Density, by material and method

Y2Be2SiO7 (P-421m). Calculations give 4.42 g/cm³ with r2SCAN meta-GGA, 4.44 g/cm³ with HSE06 hybrid DFT and 4.59 g/cm³ with DFT-LDA. Experiment gives 4280 kg/m³, or 4.28 g/cm³.

LuB12 (Fm-3m). Calculations give 4.91 g/cm³ with r2SCAN meta-GGA, 4.965 g/cm³ with DFT (PBEsol) and 4.89 g/cm³ with DFT (PBE). Experiment gives 4.868 g/cm³ (UB12 type).

RbOH (P21/m). Calculations give 3.5 g/cm³ with r2SCAN+rVV10, 3.35 g/cm³ with PBE+D3(BJ), 3.452 g/cm³ with DFT (PBEsol), 3.38 g/cm³ with r2SCAN meta-GGA and 3.088 g/cm³ with DFT (PBE). Measurements give 3.203 g/cm³ (284 K) and 3.2 g/cm³ (298 K).

PuSi2 (P6/mmm). Calculations give 8.85 g/cm³ with r2SCAN meta-GGA. Measurements give 9.18 g/cm³ (β, hexagonal β-USi2 type, X-ray density).

afwillite (Ca3Si2O6(OH)2·2H2O). Calculations give 2.67 g/cm³ with r2SCAN meta-GGA and 2.7 g/cm³ with r2SCAN+rVV10. Experiment gives 2.63 g/cm³ (afwillite) and 2.62 g/cm³ (afwillite, listed as specific gravity).

NaNH2 (Fddd). Calculations give 1.53 g/cm³ with r2SCAN+D3. In the lab it is 1.39 g/cm³ (orthorhombic), 1.35 g/cm³, 1.4 g/cm³ and 1.37 g/cm³.

Cs7NbIn3As5 (P-1). Calculations give 4.67 g/cm³ with r2SCAN+rVV10. In the lab it is 4.642 g/cm³ (triclinic, single crystal, calculated from unit cell, X-ray).

alpha-KGdW2O8. Calculations give 7.14 g/cm³ with r2SCAN meta-GGA and 7.14 g/cm³ with r2SCAN+U. Measurements give 7.27 g/cm³ (single crystal) and 7.3 g/cm³ (monoclinic).